Computed values

PBE+D3(BJ) predicts that TaPtS4 (tantalum platinum sulfide) (space group P2/m, #10) has a formation energy of -0.7 eV/atom.